DFT results

formula; symmetry; case; functional; remark; result
NaGaGeO4; I-4; -; PBEsol; -; volume per atom 14.3 Å³ per atom
Ru2NiCuAl2; P4mm; under 5 GPa; rev-vdW-DF2; -; DOS near EF (about ±0.4 eV) 0.836 states/eV per atom
Hf5AgIn4; P4/mmm; -; HSE06; -; calculated band gap 0.00 eV
Ag5Cu3; I4mm; -; PET-OMAD-S (machine-learned potential); -; lowest Γ-point phonon frequency excluding acoustic modes (imaginary reported as negative) 85.29 cm-1
C6Cl4S4; P2_1/c; -; DD-r2SCANH; -; calculated direct band gap 3.189 eV
Mg2PbZnTe4; Pm; constrained to the Mg2HgZnTe4 lattice; HSE06; -; "calculated direct band gap 1.863 eV; reciprocal of the direction-averaged inverse hole effective mass 0.388 mₑ"
Sr3Bi2Te6; R-3m; -; MACE-MPA-0+D3(BJ) (machine-learned potential); -; volume per atom 35.2 Å³ per atom
ordered Cu2Zn0.5Cd0.5SnS4; C2; (001) plane strained biaxially by -1%; r²SCAN; -; calculated band gap 0.41 eV
YSc2In2N5; I4/mmm; -; PET-OMat-S (machine-learned potential); -; lowest Γ-point phonon frequency excluding acoustic modes (imaginary reported as negative) 89.18 cm-1
Ag2MgSiS4; Pmn2_1; constrained to the Ag2CdSiS4 lattice; r²SCAN; -; "⟨dNN⟩ 2.282 Å; average distance from the Mg site to its 4 nearest neighbors 2.491 Å"
anatase TiO2; I41/amd; -1% uniaxial strain along [100]; PBEsol; doubtful: two programs disagree under PBEsol; "optical reflectance for 589 nm light 22.01 %; k at 193 nm 0.889"
TaCoAl5; P4/mmm; -; PET-OMat-S (machine-learned potential); -; volume per atom 15.5 Å³ per atom
Sr2FeIr4Ge3; P-4m2; -; r²SCAN; -; volume per atom 18.6 Å³ per atom
Pb3SnCd2Te6; P3m1; -; AM05; -; volume per atom 31.4 Å³ per atom
YRh2Zn3; P6/mmm; -; PET-OMAD-S (machine-learned potential); -; "Hill shear modulus 51.41 GPa; Young's modulus (Voigt–Reuss–Hill average) 136.3 GPa; stiffness matrix element C11 174.0 GPa; stiffness matrix element C12 91.87 GPa; stiffness matrix element C13 104.3 GPa; stiffness matrix element C33 247.9 GPa"
BaPtSi; P2_13; -; SevenNet-0 (machine-learned potential); -; volume per atom 25.3 Å³ per atom
BiNbO4; Cmc21; -1% uniaxial strain along [010]; LAK; -; reciprocal of the direction-averaged inverse hole effective mass 1.515 mₑ
NbW3S5Te3; P3m1; -; r2SCAN+D3(BJ); -; DOS near EF (about ±0.4 eV) 0.270 states/eV per atom
L10 TiIr; -; -2.4% [001] uniaxial strain; r²SCAN; -; ⟨ε⊥⟩ 0.876 %
Ti3Ag3Au; Cmcm; 56% unlike-species pairs, Cmcm ordering; PBEsol+DMFT; -; "maximum PM-phase persistent d-shell moment 0.479 μ_B; maximum equal-time d-shell moment 1.718 μ_B; quasiparticle mass enhancement 1.371"
RhIn; C2/m; -; WC; -; "DOS near EF (about ±0.2 eV) 0.554 states/eV per atom; mean magnitude of the group velocity on the Fermi surface 4.984 10⁵ m/s"
CaY2Pt3; P4/mmm; constrained to the CaSc2Pt3 lattice; vdW-DF2; -; DOS near EF (about ±0.2 eV) 0.436 states/eV per atom
TiNb2MoO6; R3; -; MS-PBEl; doubtful: it includes the strain energy of another functional's geometry; formation energy -2.13 eV per atom
HfNb5AlN7; I4mm; -; r²SCAN; -; volume per atom 10.6 Å³ per atom